Simulation summary

| Compound | Case | Theory | Remark | Result |
|---|---|---|---|---|
| reaction of the [Fe(C2O4)(H2O)4]⁺ cation with the C2O4²⁻ dianion in water to produce [Fe(C2O4)2(H2O)2]⁻ plus 2 H2O | ligand, in any protonation state: oxalate | ωB97M-V/C-PCM//B3LYP-D4 with no outer waters | the same calculation in ωB97M-V/SMD missed its lab check | common logarithm of the equilibrium binding constant at 25 °C 29.5 |
| reaction of [In(H2O)6]³⁺ with N2H4 in water to yield [In(N2H5)(OH)(H2O)4]³⁺ and H2O | ligand, in any protonation state: hydrazine | ωB97M-V/SMD//B3LYP-D4 with 12 explicit outer waters plus a DLPNO-CCSD(T) correction found without them | the same calculation in ωB97M-V/SMD missed its lab check; the method's mean absolute error on like measurements is 2.3 log units | common logarithm of the equilibrium binding constant at 25 °C 2.3 |
| [Zn(NH3)(H2O)5]²⁺(aq) + NH3(aq) ⇌ [Zn(NH3)2(H2O)4]²⁺(aq) + H2O | - | PBE0-D3(BJ)/SMD//B3LYP-D4 with 12 explicit outer waters | the same calculation in ωB97M-V/SMD missed its lab check; the method's mean absolute error on like measurements is 2.2 log units | common logarithm of the equilibrium binding constant at 25 °C 4.3 |
| the aqueous equilibrium [Pd(H2O)4]²⁺ + C2H8N2 ⇌ [Pd(C2H8N2)(H2O)2]²⁺ + 2 H2O | ligand, in any protonation state: ethylenediamine | PBE0-D3(BJ)/SMD//B3LYP-D4 with no outer waters | the same calculation in ωB97M-V/SMD missed its lab check; the method's mean absolute error on like measurements is 8.8 log units | common logarithm of the equilibrium binding constant at 25 °C 34.1 |
| aqueous equilibrium [Au(SO3)(H2O)]⁻ + SO3²⁻ ⇌ [Au(SO3)2]³⁻ + H2O | ligand, in any protonation state: sulfite | PBE0-D3(BJ)/SMD//B3LYP-D4 with 12 explicit outer waters | the same calculation in ωB97M-V/SMD missed its lab check; the method's mean absolute error on like measurements is 2.2 log units | common logarithm of the equilibrium binding constant at 25 °C 9.9 |
| reaction of the [In(C6H4O2)(H2O)4]⁺ cation with the C6H4O2²⁻ dianion in water to produce [In(C6H4O2)2(H2O)2]⁻ plus 2 H2O | ligand, in any protonation state: catecholate | ωB97M-V/SMD//B3LYP-D4 with no outer waters | this method missed its lab check; the method's mean absolute error on like measurements is 8.1 log units | common logarithm of the equilibrium binding constant at 25 °C 30.0; standard Gibbs free energy of reaction at 25 °C -171.3 kJ mol⁻¹ |
| conversion of [Pb(H2O)6]²⁺ to dissolved [Pb(C4H4O6)(H2O)] in water with uptake of one C4H4O6²⁻ and loss of 5 H2O | ligand, in any protonation state: L-tartrate | DLPNO-CCSD(T)/CBS//B3LYP-D4 plus ωB97M-V/SMD solvation with no outer waters | the same calculation in ωB97M-V/SMD missed its lab check; the method's mean absolute error on like measurements is 9.5 log units | common logarithm of the equilibrium binding constant at 25 °C 14.9 |
| the aqueous equilibrium [Fe(C3H2O4)(H2O)4]⁺ + C3H2O4²⁻ ⇌ [Fe(C3H2O4)2(H2O)2]⁻ + 2 H2O | ligand, in any protonation state: malonate | PBE0-D3(BJ)/SMD//B3LYP-D4 with 12 explicit outer waters | the same calculation in ωB97M-V/SMD missed its lab check; the method's mean absolute error on like measurements is 2.2 log units | common logarithm of the equilibrium binding constant at 25 °C 8.2 |
| complex formation equilibrium [In(H2O)6]³⁺ + C5H7NO4²⁻ ⇄ [In(C5H7NO4)(H2O)3]⁺ + 3 H2O in aqueous medium | ligand, in any protonation state: L-glutamate | LC-ωPBE-D3(BJ)/SMD//B3LYP-D4 with no outer waters | the same calculation in ωB97M-V/SMD missed its lab check; the method's mean absolute error on like measurements is 8.8 log units | common logarithm of the equilibrium binding constant at 25 °C 30.8 |
| conversion of [Mn(H2O)6]²⁺ to the neutral complex [Mn(HPO4)(H2O)5] in aqueous solution by uptake of HPO4²⁻ and loss of H2O | ligand, in any protonation state: phosphate | r2SCAN-D4/SMD//B3LYP-D4 with no outer waters | the same calculation in ωB97M-V/SMD missed its lab check; the method's mean absolute error on like measurements is 8.8 log units | common logarithm of the equilibrium binding constant at 25 °C 13.2 |
| conversion of [Co(H2O)6]²⁺ to the neutral complex [Co(S2O3)(H2O)5] in aqueous solution by uptake of S2O3²⁻ and loss of H2O | ligand, in any protonation state: thiosulfate | r2SCAN-D4/SMD//B3LYP-D4 with no outer waters | the same calculation in ωB97M-V/SMD missed its lab check; the method's mean absolute error on like measurements is 8.8 log units | common logarithm of the equilibrium binding constant at 25 °C 13.7 |
| binding of Cl⁻ to [TaCl5(H2O)] in water to give [TaCl6]⁻ and H2O | - | PBE0-D3(BJ)/SMD//B3LYP-D4 with no outer waters | the same calculation in ωB97M-V/SMD missed its lab check; the method's mean absolute error on like measurements is 8.8 log units | common logarithm of the equilibrium binding constant at 25 °C 12.0 |
| formation of [Au(NH3)2]⁺ from [Au(NH3)(H2O)]⁺ and NH3 in aqueous solution with release of H2O | - | DLPNO-CCSD(T)/CBS//B3LYP-D4 plus ωB97M-V/SMD solvation with no outer waters | the same calculation in ωB97M-V/SMD missed its lab check; the method's mean absolute error on like measurements is 9.5 log units | common logarithm of the equilibrium binding constant at 25 °C 13.4 |
| reaction of [Bi(H2O)8]³⁺ with NH2OH in water to yield [Bi(NH2OH)(H2O)7]³⁺ and H2O | ligand, in any protonation state: hydroxylamine | ωB97M-V/SMD//B3LYP-D4 with 12 explicit outer waters | this method missed its lab check; the method's mean absolute error on like measurements is 1.8 log units | common logarithm of the equilibrium binding constant at 25 °C 5.4; standard Gibbs free energy of reaction at 25 °C -30.7 kJ mol⁻¹ |
| [Co(NH3)3(H2O)3]²⁺(aq) + NH3(aq) ⇌ [Co(NH3)4(H2O)2]²⁺(aq) + H2O | - | r2SCAN-D4/SMD//B3LYP-D4 with 12 explicit outer waters | the same calculation in ωB97M-V/SMD missed its lab check; the method's mean absolute error on like measurements is 1.9 log units | common logarithm of the equilibrium binding constant at 25 °C 1.8 |
| reaction of [Au(H2O)4]³⁺ with C2H7NO in water to yield [Au(C2H7NO)(H2O)3]³⁺ and H2O | ligand, in any protonation state: ethanolamine | ωB97M-V/SMD//B3LYP-D4 with 12 explicit outer waters | this method missed its lab check; the method's mean absolute error on like measurements is 1.8 log units | common logarithm of the equilibrium binding constant at 25 °C 14.4; standard Gibbs free energy of reaction at 25 °C -82.2 kJ mol⁻¹ |
| aqueous equilibrium [Sn(H2O)6]⁴⁺ + F⁻ ⇌ [SnF(H2O)5]³⁺ + H2O | - | ωB97M-V/C-PCM//B3LYP-D4 with no outer waters | the same calculation in ωB97M-V/SMD missed its lab check | common logarithm of the equilibrium binding constant at 25 °C 42.1 |
| aqueous equilibrium [HfF5(H2O)2]⁻ + F⁻ ⇌ [HfF6]²⁻ + 2 H2O | - | ωB97M-V/SMD//B3LYP-D4 with no outer waters | this method missed its lab check; the method's mean absolute error on like measurements is 8.1 log units | common logarithm of the equilibrium binding constant at 25 °C 19.9; standard Gibbs free energy of reaction at 25 °C -113.4 kJ mol⁻¹ |
| aqueous-phase ligand exchange [Ni(H2O)6]²⁺ + CH2N5⁻ → [Ni(CH2N5)(H2O)5]⁺ + H2O | ligand, in any protonation state: 5-aminotetrazolate | ωB97M-V/C-PCM//B3LYP-D4 with no outer waters | the same calculation in ωB97M-V/SMD missed its lab check | common logarithm of the equilibrium binding constant at 25 °C 9.4 |
| [In(H2O)6]³⁺ + CHN4⁻ ⇌ [In(CHN4)(H2O)5]²⁺ + H2O in water | ligand, in any protonation state: tetrazolate | LC-ωPBE-D3(BJ)/SMD//B3LYP-D4 with no outer waters | the same calculation in ωB97M-V/SMD missed its lab check; the method's mean absolute error on like measurements is 8.8 log units | common logarithm of the equilibrium binding constant at 25 °C 9.7 |
| aqueous-phase ligand exchange [Fe(H2O)6]²⁺ + NO3⁻ → [Fe(NO3)(H2O)5]⁺ + H2O | ligand, in any protonation state: nitrate | LC-ωPBE-D3(BJ)/SMD//B3LYP-D4 with no outer waters | the same calculation in ωB97M-V/SMD missed its lab check; the method's mean absolute error on like measurements is 8.8 log units | common logarithm of the equilibrium binding constant at 25 °C 1.2 |
| aqueous equilibrium [Co(SO4)(H2O)5] + SO4²⁻ ⇌ [Co(SO4)2(H2O)4]²⁻ + H2O | ligand, in any protonation state: sulfate | r2SCAN-D4/SMD//B3LYP-D4 with no outer waters | the same calculation in ωB97M-V/SMD missed its lab check; the method's mean absolute error on like measurements is 8.8 log units | common logarithm of the equilibrium binding constant at 25 °C 8.4 |
| aqueous-phase ligand exchange [Zn(H2O)6]²⁺ + C2H3O2⁻ → [Zn(C2H3O2)(H2O)5]⁺ + H2O | ligand, in any protonation state: acetate | r2SCAN-D4/SMD//B3LYP-D4 with 12 explicit outer waters | the same calculation in ωB97M-V/SMD missed its lab check; the method's mean absolute error on like measurements is 1.9 log units | common logarithm of the equilibrium binding constant at 25 °C 2.6 |
| reaction of the [Cu(H2O)4]⁺ cation with the C2H2O2S²⁻ dianion in water to produce [Cu(C2H2O2S)(H2O)2]⁻ plus 2 H2O | ligand, in any protonation state: thioglycolate | DLPNO-CCSD(T)/CBS//B3LYP-D4 plus ωB97M-V/SMD solvation with no outer waters | the same calculation in ωB97M-V/SMD missed its lab check; the method's mean absolute error on like measurements is 9.5 log units | common logarithm of the equilibrium binding constant at 25 °C 24.3 |